| compound | system | method | remark | system potential energy measured from that of the unperturbed target and the free projectile [eV] |
|---|---|---|---|---|
| hydroxylated monoclinic HfO2(001), with 7.6 bridging OH per nm², after adding 7.6 HF per nm² | one impact of a neutral 25 eV Ar atom, incident at 0° to the surface normal, trajectory 1.80 Å from H (height 0.1 Å above the top) and 0.96 Å from F (depth 0.9 Å below the top), 0 K slab, snapshot at peak projectile force | r2SCAN+rVV10 on r2SCAN geometries | not checked against measurements; one trajectory, not a mean | 8.91 |
| bare (100) face of W | one impact of a neutral 8 eV He atom, normal incidence, impact parameter 1.87 Å to a topmost W and 0.60 Å to a second W 1.5 Å below the top, T = 0 K, at maximum force on the projectile | PBEsol on r2SCAN geometries | not checked against measurements; one trajectory, not a mean | 6.27 |
| non-crystalline Al2O3 with F, in reconstructed form | one impact of a neutral 5 eV H atom, vertical incidence, aimed 0.1 Å from the highest Al, line passing 0.84 Å from an F at z = +1.3 Å and 0.10 Å from an Al at z = 0 (z up from the top), slab 0 K, at the projectile's peak force | HSE06 on r2SCAN geometries | not checked against measurements; one trajectory, not a mean; a learned potential made the glass | 2.52 |
| bare Si0.5Ge0.5(100), with buckled dimers (p(2×2)) | one impact of a neutral 50 eV Ar atom, incident along the normal, aimed at a point 0.1 Å from the highest atom, which is Ge, on a line that passes 0.09 Å from Ge at the top and 1.84 Å from Ge 1.7 Å below the top, slab at 0 K, at the moment of the greatest force on the projectile | r2SCAN+rVV10 on r2SCAN geometries | not checked against measurements; one trajectory, not a mean | 31.20 |
| bare (100) face of Cu | one impact of a neutral 50 eV Ar atom, θ = 0°, trajectory passing 0.95 Å from one outermost Cu and 1.75 Å from a second outermost Cu, substrate at 0 K, snapshot at the projectile's peak force | RPBE on r2SCAN geometries | not checked against measurements; one trajectory, not a mean | 20.99 |
| bare (0001) surface of α-quartz SiO2, closed by siloxane bridges | one impact of a neutral 25 eV Ne atom, incident along the normal, aimed at a point 0.1 Å from the highest Si atom, on a line that passes 1.57 Å from O at the top and 1.51 Å from O 0.1 Å below the top, slab at 0 K, at the moment of the greatest force on the projectile | PBEsol on r2SCAN geometries | not checked against measurements; one trajectory, not a mean | 18.12 |
| single layer of WSe2 | one impact of a neutral 35 eV Ar atom, incident normally, aim point 0.1 Å from the uppermost atom, Se, path passing top-level Se at 0.10 Å and W 1.7 Å below the top at 1.81 Å, slab at 0 K, at the instant the projectile feels the largest force | RPBE on r2SCAN geometries | not checked against measurements; one trajectory, not a mean | 24.06 |
| reconstructed, unterminated β-Si3N4(0001) slab | one impact of a neutral 15 eV Ar atom, incident along the surface normal, impact point 0.1 Å from the centre of the widest gap among the topmost atoms, path 0.24 Å from N at 1.7 Å below the top and 1.54 Å from Si at 1.9 Å below the top, substrate at 0 K, snapshot at maximum force on the projectile | r²SCAN | not checked against measurements; one trajectory, not a mean | 6.28 |
| silicon (111) terminated atop every surface silicon atom by hydrogen, with 5.2 hydrogen per nm² exchanged for fluorine | one impact of a neutral 50 eV Ar atom, vertical incidence, aimed 0.1 Å from the highest Si, line passing 0.10 Å from an H at z = +1.5 Å and 0.10 Å from an Si at z = 0 (z up from the top), slab 0 K, at the projectile's peak force | RPBE on r2SCAN geometries | not checked against measurements; one trajectory, not a mean | 12.50 |